DFT results

crystal, space group, functional, result
Mg3FeO4, C2/m, r2SCAN+U shifted to the HSE06 gap, long-wavelength index of refraction 1.82; optical dielectric constant 3.31; 589 nm refractive index 1.85; double refraction at long wavelengths 0.014; birefringence at a wavelength of 589 nm 0.017; Abbe value 42
bromosodalite (Na4Al3Si3O12Br), -, DFT-r2SCAN, per-atom electron population of the occupied Al(3p) states 0.7; VBM-referenced center of mass of the occupied Al 3p partial DOS -3.20 eV; per-atom electron population of the occupied Si(3p) states 0.9; VBM-referenced center of mass of the occupied Si 3p partial DOS -3.71 eV; per-atom electron population of the occupied O(2p) states 5.2; VBM-referenced center of mass of the occupied O 2p partial DOS -2.12 eV
NaYbSiO4, Pnma, DFT-r2SCAN, "hole mass along the b-axis 1.8 m₀; hole effective mass along the a axis 7.5 m₀; c-axis hole mass m_h,c 8.1 m₀"
CaNbWO6, Pc, DFT-HSE06, theoretical smallest direct gap 1.31 eV